| Compound | Space group | Case | Theory | Remark | Result |
|---|---|---|---|---|---|
| rhombohedral Sn₄Pt₂Cr | R3̄m | - | r²SCAN + SOC | - | magnetic anisotropy energy -1.6 meV per magnetic atom |
| tetragonal strontium titanium oxide | - | niobium on the titanium site, under the most favorable growth conditions for the defect | r²SCAN with HSE06 band edges | further charges may be stable; By its imaginary polar vibration the perfect crystal would distort at 0 K, and these numbers are for the undistorted form | formation energy with Fermi level in mid gap -1.56 eV |
| monoclinic Bi₃Ba₄SbO₁₂ | C2/m | - | HSE06 + SOC | - | undoped conductivity over relaxation time (600 K) 2.2e-05 ×10¹⁸ per Ω m s |
| tetragonal Zn₃IrLa₂Ge₄ | P4̄m2 | - | DFT-r2SCAN | - | quadrupole coupling size (Ir) 91.2 MHz; highest NQR line (Ir) 45.6 MHz |
| monoclinic sodium aluminum double tungstate | C2/c | - | DFT-r2SCAN | - | rms displacement along one axis at 298 K (Na) 0.141 Å; rms displacement along one axis at 298 K (Al) 0.084 Å; rms displacement along one axis at 298 K (W) 0.084 Å; rms displacement along one axis at 298 K (O) 0.117 Å |
| trigonal MgEu₂H₆ | P3̄m1 | - | r²SCAN + SOC | - | magnetic anisotropy constant 0.66 MJ/m³; magnetic anisotropy energy 0.21 meV per magnetic atom |
| tetragonal AlV₂Sb₃ | P4̄m2 | - | r²SCAN + SOC | - | orbital moments (spins along c, V) 0.003 μB |
| orthorhombic ordered Mg₀.₂₅Cd₀.₇₅O | Pmmm | magnesium-on-cadmium antisite defect, 2t (x, y, z) = (0.5, 0.5, 0.24), at the chemical potentials giving its lowest formation energy | r²SCAN with HSE06 band edges | - | formation energy with Fermi level at valence band top (charge 0) 0.12 eV |
| Sc3Mn2Ga6 | Pnma | - | r²SCAN + SOC | - | magnetic anisotropy constant 0.059 MJ/m³; magnetic anisotropy energy 0.034 meV per magnetic atom |
| YMn2Al9 | P6/mmm | - | r²SCAN + SOC | - | orbital moments (spins along c, Mn) 0.015 μB; orbital moments (spins along b, Mn) 0.021 μB |
| monoclinic silver indium tungsten oxide | P2/c | tungsten-on-indium antisite defect, under the most favorable growth conditions for the defect | r²SCAN with HSE06 band edges | further charges may be stable | formation energy with Fermi level at valence band top (charge +3) -2.42 eV; formation energy with Fermi level at valence band top (charge +2) -0.68 eV; formation energy with Fermi level at valence band top (charge +1) 1.61 eV; formation energy with Fermi level at valence band top (charge 0) 4.43 eV |
| hexagonal Al₄Zr₅ | P6₃/mcm | neutral vacant zirconium site, Wyckoff 4d, x = 1/3, y = 2/3, z = 0, zirconium-rich growth | DFT-r2SCAN | - | unrelaxed formation energy 3.08 eV |
| amorphous Co60Si20Zr12Mo8 | - | - | DFT-r2SCAN | a learned potential made the glass; the density missed its lab check | mean coordination by solid-angle shells 12.190; mean bond length by solid-angle shells 2.611 Å |
| tetragonal zinc tin diphosphide | P4̄m2 | - | DFT-r2SCAN | - | hole polaron mass 0.38 m_e |
| cubic PtK₂ | Fm3̄m | p-type carriers | HSE06 + SOC | The holes are so heavy that they may hop rather than move in bands, which the calculation assumes | Seebeck coefficient at 900 K (doping 1e+18 per cm³) 895 μV/K |
| Zn on Ge(001) | - | - | DFT-r2SCAN | - | interface energy 0.67 J/m² |
| tetragonal AcBaK₂F₈ | I4̄m2 | - | DFT-HSE06 | - | calculated band gap 0.18 eV |
| hexagonal Zn₂CuCa₂P₃ | P6₃/mmc | - | GW (G0W0 from r²SCAN) | - | calculated band gap 1.12 eV |
| orthorhombic IrMo₂B₂ | Pnnm | - | DFT-r2SCAN | - | field gradient Vzz (Ir) -4.11 ×10²¹ V/m²; field gradient's asymmetry (Ir) 0.07; quadrupole coupling size (Ir) 81.2 MHz; highest NQR line (Ir) 40.6 MHz |
| Sr2AlWO6 | I4/mmm | - | r²SCAN+U | - | rms displacement at 298 K (O, c) 0.085 Å; rms displacement at 298 K (O, perpendicular to c) 0.085 Å |
| rhombohedral lithium hexafluorotantalate | R3̄ | hafnium on the tantalum site | r²SCAN with HSE06 band edges | further charges may be stable | relaxation energy (electron capture at charge 0) 2.23 eV |
| monoclinic yttrium oxide fluoride | P2₁/c | fluorine self-interstitial | r²SCAN with HSE06 band edges | further charges may be stable | transition level above valence band (0/-1) 1.34 eV; transition level below conduction band (0/-1) 5.31 eV |
| orthorhombic ordered Mg₀.₂₅Cd₀.₅Zn₀.₂₅O | Imma | - | GW (G0W0 from r²SCAN) | - | calculated least direct gap 2.33 eV; calculated band gap with spin-orbit coupling 2.33 eV; calculated least direct gap with spin-orbit coupling 2.33 eV |
| tetragonal Ag₃FeSc₄ | P4/mmm | - | r²SCAN + SOC | - | magnetic anisotropy constant -0.12 MJ/m³; magnetic anisotropy energy -0.12 meV per magnetic atom |
| YIrF7 | P21/c | - | DFT-r2SCAN | - | sizes of spin moments (with spin-orbit coupling, Ir) 0.07 μB |
| tetragonal Pt₄TiMg₃ | P4/mmm | - | DFT-r2SCAN | - | lowest plasmon 15.94 eV |
| orthorhombic copper germanium sulphide | Imm2 | manganese on the copper site, under the most favorable growth conditions for the defect | r²SCAN with HSE06 band edges | further charges may be stable | formation energy with Fermi level at valence band top (charge +1) 0.12 eV |
| tetragonal SnIrRhZr | I4̄m2 | - | DFT-r2SCAN | - | field gradient Vzz (Ir) -9.28 ×10²¹ V/m²; field gradient's asymmetry (Ir) 0.00; quadrupole coupling size (Ir) 183 MHz; highest NQR line (Ir) 91.5 MHz |
| monoclinic AlScCaSiO₆ | C2 | n-type conduction | HSE06 + SOC | - | highest power factor over relaxation time (300 K) 11 ×10¹⁰ W/(m K² s); highest power factor over relaxation time (600 K) 20 ×10¹⁰ W/(m K² s); highest power factor over relaxation time (900 K) 22 ×10¹⁰ W/(m K² s) |
| trigonal IrMgKCl₆ | P3̄1c | 193Ir nuclear gamma resonance (NGR) spectrum | r²SCAN+rVV10 | - | quadrupole splitting (Ir) 0.15 mm/s; field gradient Vzz (Ir) 0.99 ×10²¹ V/m²; field gradient's asymmetry (Ir) 0.00 |
| orthorhombic Ni₅Fe₂V | Fmm2 | - | r²SCAN + SOC | - | magnetic anisotropy constant 0.17 MJ/m³; magnetic anisotropy energy 0.012 meV per magnetic atom; magnetic anisotropy field 0.48 T; magnetic hardness parameter 0.53; bound on the energy product 153 kJ/m³ |
| monoclinic AuPt₃B | C2/m | 197Au nuclear gamma resonance (NGR) spectrum | DFT-r2SCAN | - | quadrupole splitting (Au) 1.24 mm/s; field gradient Vzz (Au) 11.7 ×10²¹ V/m²; field gradient's asymmetry (Au) 0.00 |